Computed values

compound	space group	system	method	remark	result
CuTlO2	P4/mmm	at 12 GPa	GGA-PBE	-	lattice parameter a 3.913 Å; cell parameter along the c axis 3.179 Å; ρ_calc 10.23 g/cm3; average distance from each atom to its closest neighbor 2.097 Å; average distance from the Tl site to its 8 nearest neighbors 2.521 Å
SrPbRu₂O₆	Amm2, No. 38	+1.6% (001) biaxial strain	MACE-MPA-0 (machine-learned potential)	-	strain energy Es 4.224 meV atom⁻¹; average in-plane stress (σxx + σyy)/2 (tensile > 0) 3.339 GPa
Ba₄Mg₂In₂Si₃Ge	Fmm2, No. 42	-0.5% uniaxial deformation along [001]	GGA-PBEsol	-	longest Ba bond length in the first coordination shell 3.656 Å; average transverse strain 0.121 %
WCo₃GeSi₃	R3, No. 146	-	r²SCAN	-	average DOS within approximately ±0.2 eV of the Fermi level 0.706 states/eV per atom
HfTaC₂	Cm, No. 8	-3% (001) biaxial strain	r²SCAN	-	cell volume per atom 11.2 Å³/atom
CrSi2	P6422	-1.5% biaxial strain in the (0001) plane	DFT-LDA	-	min. optical phonon freq. at Γ (imag. as negative) 214.8 1/cm
WCo	Pm3̄m, No. 221	with the lattice vectors of TaCo	PET-OMat-S (machine-learned potential)	-	ω_max(Γ) of the simulation cell 97.38 1/cm
Al₃PAs₂	Imm2, No. 44	-	HSE	doubtful: the step to a band edge, which was taken from another method's bands, may not hold here	calculated direct gap Eg,dir 2.318 eV
SiSbAsO₇	P6₃, No. 173	+2.4% (112̄0) biaxial strain	r²SCAN+D4	-	harmonic mean of the directional hole effective masses 2.994 mₑ
Ru₂IrNiSi₈	R3m, No. 160	under 10 GPa	GGA-PBE	-	average DOS within approximately ±0.4 eV of the Fermi level 0.358 states/eV per atom
Ru₃Co₂Ni	Cmmm, No. 65	-	PET-OMat-S (machine-learned potential)	-	cell volume per atom 12.3 Å³/atom
TaO2	I41/a	-	GGA-PBE	-	enthalpy of formation -2.59 eV per atom
Ca₃Zn₂CdS₃Se₃	P31m, No. 157	-	r²SCAN	-	ρ_calc 3.458 g/cm3; average distance from each atom to its closest neighbor 2.494 Å; lattice parameter a 7.492 Å; cell parameter along the c axis 6.880 Å; average distance from the Ca site to its 4 nearest neighbors 2.704 Å
MoVS₄	P6̄m2, No. 187	-1.2% (0001) biaxial strain	optB88-vdW	-	net magnetic moment μ 0.12 μB/atom
Zn₄TeSe₂S	P4̄2m, No. 111	-	PW91	-	harmonic mean of the directional hole effective masses 0.236 mₑ; Voigt–Reuss–Hill shear modulus 23.84 GPa; polycrystalline Young's modulus (Hill) 62.13 GPa; C11 73.88 GPa; C12 42.21 GPa
ZrPtS4	-	sheet	GGA-PBEsol	-	E_vac − E_CBM 5.22 eV
In5GaSe6	-	sheet, +4.8% biaxial strain in its plane	rVV10	-	E_vac − E_CBM 5.24 eV
InBPAs	P3m1, No. 156	-0.8% (101̄0) biaxial strain	GGA-PBEsol	-	cell volume per atom 18.9 Å³/atom
SrCaO₂	P4/mmm, No. 123	-	HSE	-	calculated band-gap energy 5.08 eV
WMoS2Se2	-	sheet, +0.8% uniaxial strain along a shortest lattice vector	GGA-PBE	-	lattice parameter a 3.275 Å; b-axis length 5.617 Å; average distance from each atom to its closest neighbor 2.459 Å; out-of-plane distance between the outermost atoms 3.376 Å; minimum distance from S to its nearest neighbors 2.415 Å; longest S bond length in the first coordination shell 2.427 Å
SbAlP2	P-4m2	-	RPBE	-	cell volume per atom 26.0 Å³/atom
PbHfCl6	Pmma	-	HSE03	-	calculated band-gap energy 0.00 eV
Y₄Sc₃InN₈	P2/m, No. 10	-	r²SCAN	-	calculated direct gap Eg,dir 0.799 eV
Bi2Te2Se	-	sheet, +0.75% biaxial strain in its plane	DFT-LDA	-	E_vac − E_CBM 4.87 eV